Calculated properties

monoclinic HfO4Sn in P2/c | r2SCAN+rVV10 | volume 12 Å³ per atom
trigonal Cd4Na6O26S6 in P3 | r2SCAN | formation energy -1.7 eV per atom
Zn2Be3Te5 in C2 | r2SCAN | volume 25 Å³ per atom
Cr in Im-3m, (411) surface | r2SCAN | surface energy 2.8 J/m²; vs observed: Cr (Im-3m): mean surface energy = 2.3 J/m² (solid at melting point)
cubic CuPt6Si in Fm-3m | r2SCAN | calculated band gap 0.0 eV
monoclinic SSc4Se5 in C2/m | HSE06 | calculated least direct gap 0.59 eV | calculated band gap with spin-orbit coupling 0.40 eV
AlTaN2 in P63mc | r2SCAN | electronic permittivity by r2SCAN 10.82
CaV3Sb4 in Fmmm | PBEsol | magnetic moment 0.0 μB per atom
orthorhombic Li4MgO3 in Imm2, (010) surface plane | r2SCAN (remark: on (010), nearest to Li and O) | barrier to splitting gaseous H2 in r2SCAN 0 eV | barrier to splitting adsorbed H2 in r2SCAN 0.09 eV | transition-state energy for splitting H2 in r2SCAN 0.00 eV
ScIn4O5(OH)Cl4 in P21/m | optB86b-vdW | magnetic moment 0.0 μB per atom
BaBi2S4 in C2/c | r2SCAN | bulk modulus 12 GPa
CdZnBeSe3 in C2221 | r2SCAN+rVV10 | formation energy -0.8 eV per atom